First-principles data

Calculations on In$_4$Sb$_3$P (space group #215) with AM05 yield a Voigt–Reuss–Hill shear modulus of 22.61 GPa, a Young's modulus (Voigt–Reuss–Hill average) of 58.07 GPa, a stiffness matrix element C11 of 65.81 GPa, a stiffness matrix element C12 of 34.33 GPa and a stiffness matrix element C44 of 28.82 GPa.
Calculations on PbAlS$_2$F (space group #123) with DFT (LDA) yield a Voigt–Reuss–Hill shear modulus of 64.35 GPa, a Young's modulus (Voigt–Reuss–Hill average) of 158.5 GPa, a stiffness matrix element C11 of 178.9 GPa, a stiffness matrix element C12 of 66.61 GPa, a stiffness matrix element C13 of 46.55 GPa and a stiffness matrix element C33 of 207.5 GPa.
With DFT (LDA), we obtain for GeBiSb3Te7 (space group P3m1) a Voigt–Reuss–Hill shear modulus of 29.20 GPa, a Young's modulus (Voigt–Reuss–Hill average) of 71.67 GPa, a stiffness matrix element C11 of 90.69 GPa, a stiffness matrix element C12 of 19.98 GPa, a stiffness matrix element C13 of 30.00 GPa and a stiffness matrix element C33 of 57.85 GPa.
Calculations on Rh2Sb (space group Fm-3m) with MACE-MPA-0 (machine-learned potential) yield a Voigt–Reuss–Hill shear modulus of 48.42 GPa, a Young's modulus (Voigt–Reuss–Hill average) of 130.9 GPa, a stiffness matrix element C11 of 220.7 GPa, a stiffness matrix element C12 of 110.6 GPa, a stiffness matrix element C44 of 44.44 GPa and a ν$_H$ of 0.352.